First-principles data

Task: estimate the r²SCAN+U result for the (110) facet of tetragonal Al2NiO4 in P4122, #91 (half a plane of Al termination above Ni2Al2O6, from the bulk band edges).
Answer: ionization potential 5.88 eV

Q: What does hybrid DFT (HSE06) give for the (0001) facet of rhombohedral Bi2GeS4 in R-3m, #166 (S termination above Bi, from the bulk band edges)?
A: The ionization potential is 6.27 eV.

Q: What does hybrid DFT (HSE06) give for the (010) facet of orthorhombic CaN6 in Fddd, #70 (2 N termination above CaN2, from the bulk band edges)?
A: The ionization potential is 6.91 eV.

Task: estimate the DFT (r2SCAN) result for the (001) facet of tetragonal ordered Hf0.875Zr0.125O2 in I-4m2, #119 (4 O termination above Hf3Zr, from the bulk band edges).
Answer: ionization potential 8.30 eV

Q: What does DFT (r2SCAN) give for the (10-2) facet of monoclinic DyP5 in P21/m, #11 (half a plane of P termination above DyP2, from the bulk band edges) (remark: 4f levels left out)?
A: The ionization potential is 5.69 eV.

Task: estimate the hybrid DFT (HSE06) result for the (105) facet of tetragonal Ag3Al2InSe6 in I-4, #82 (AlSe termination above Se, from the bulk band edges).
Answer: ionization potential 6.31 eV

Q: What does r²SCAN+rVV10 give for the (001) facet of monoclinic C2H10CdCl4N2 in P21/c, #14 (HCl termination above H, from the bulk band edges)?
A: The ionization potential is 7.13 eV.

Q: What does hybrid DFT (HSE06) give for the (11-20) facet of rhombohedral In2Mg3Se6 in R3, #146 (Se (out of Mg2Se2) termination above Mg (out of MgSe) and In2Se3, from the bulk band edges)?
A: The ionization potential is 6.29 eV.

Q: What does DFT (r2SCAN) give for the (100) surface of BaSr2TiO5 in Immm (ending in BaSr2TiO5 over BaSr2TiO5, from the bulk band edges)?
A: The ionization potential is 3.97 eV.

Task: estimate the DFT (r2SCAN) result for the (10-1) facet of L-LiO8Ta3 (O termination above 2 O and O, from the bulk band edges).
Answer: ionization potential 9.18 eV

Q: What does hybrid DFT (HSE06) give for the (001) facet of triclinic Cu2O4W in P-1, #2 (half a plane of Cu termination above CuO, from the bulk band edges)?
A: The ionization potential is 6.05 eV.

Task: estimate the hybrid DFT (HSE06) result for the (10-116) facet of rhombohedral ordered MgTe0.25Se0.75 in R3m, #160 (Mg4TeSe3 termination above Mg4TeSe3, from the bulk band edges).
Answer: ionization potential 5.76 eV

Q: What does hybrid DFT (HSE06) give for the (010) facet of monoclinic Ba5Mo2O10 in Cc, #9 (half a plane of Ba4O2 termination above O, from the bulk band edges)?
A: The ionization potential is 2.86 eV.

Task: estimate the r²SCAN+rVV10 result for the (011) facet of monoclinic C8H6Br2Cl2CuN4 in P21/c, #14 (Cl termination above N, half a plane of C2H2, C, Cl and C, from the bulk band edges).
Answer: ionization potential 6.04 eV

Task: estimate the hybrid DFT (HSE06) result for the (100) facet of orthorhombic BaGa2Sb2 in Pnma, #62 (Sb termination above Ga, from the bulk band edges).
Answer: ionization potential 4.66 eV

Q: What does DFT (r2SCAN) give for the (111) facet of monoclinic N6Sc5Y in C2/m, #12 (YScN2 termination above Sc2N2, from the bulk band edges)?
A: The ionization potential is 3.16 eV.